Computed values

We ran r2SCAN+rVV10 on a regular arsenic-arsenic bond near the interface of Al2O3 with the arsenic-terminated (001) face of In0.5Ga0.5As (1.2 Å into the In0.5Ga0.5As from interface 1, the upper As-terminated (001) face of In0.5Ga0.5As against Al2O3, total charge 0, reaction: among the atoms of As-As + HF, a step that breaks As-As, Al-O and F-H and forms As-As, As-H, Al-F and Al-F) (remark: one path at one site in one model; a more direct path may be much lower; an end point may not be fully relaxed; not checked against measurements) and found that its ΔE_TS vs. neutral site + HF(g) is -0.07 eV.
We ran RPBE on regular Si–Si bond near the Si(001)/Si4O5N2 interface (0.1 Å into the amorphous Si4O5N2 from interface 2, total charge 0, reaction: Si-Si + HF → Si-F + H-Si) (remark: one path at one site in one model; not checked against measurements) and found that its ΔE_TS vs. neutral site + HF(g) is 2.01 eV and its E_FS − E(site⁰) − E(HF, gas) is 1.26 eV.
When a regular Hf-O bond near the interface of amorphous HfO2 on amorphous In2O3 (2.0 Å into the amorphous HfO2 from interface 1, total charge 0, reaction: among the atoms of Hf-O + HF, a step that breaks O-H and forms O-H) is calculated with r²SCAN (remark: one path at one site in one model; a more direct path may be much lower; not checked against measurements), the ΔE_TS vs. neutral site + HF(g) is -0.34 eV.
When a regular Si-O bond near the interface of orthorhombic Hf0.5Zr0.5O2(100) on amorphous SiO2 (0.6 Å into the amorphous SiO2 from interface 1, total charge 0, reaction: among the atoms of Si-O + HF, a step that breaks Hf-O, Hf-O, Si-O, Si-F and O-H and forms Hf-O, Hf-O, Si-F, Si-O and O-H) is calculated with HISS (remark: one path at one site in one model; a more direct path may be much lower; may include a change elsewhere in the stack; more than one step, with one saddle converged; not checked against measurements), the ΔE_TS vs. neutral site + HF(g) is 1.26 eV.
We ran RPBE on regular indium-oxygen bond near the interface of amorphous HfO2 on amorphous In3GaZn2O8 (2.3 Å into the amorphous In3GaZn2O8 from interface 1, total charge 0, reaction: among the atoms of In-O + HF, a step that breaks O-H and forms O-H) (remark: one path at one site in one model; a more direct path may be much lower; not checked against measurements) and found that its ΔE_TS vs. neutral site + HF(g) is 2.02 eV.